Simulation summary

Rh$_{2}$PdAl (P4/mmm), using the Rh$_{2}$CuAl cell parameters
functional: PBEsol+SOC
calculated E$_{gap}$: 0.0 eV

MgHg$_{2}$Se$_{2}$Te (Cmc2$_{1}$)
functional: PET-OMat-S (machine-learned potential)
cell volume per atom: 31 Å^3/atom

Li2InGaSe4 (I-4), at 4.5 GPa
functional: DFT-PBEsol
remark: without LO-TO splitting
highest phonon wavenumber at q = 0 (without LO–TO splitting): 450 cm-1

Mg$_{2}$CuAlSe$_{4}$ (I$\bar{4}$2m), (100) in-plane biaxial strain of -1.5%
functional: DD-r2SCANH
calculated E$_{gap}$: 3.3 eV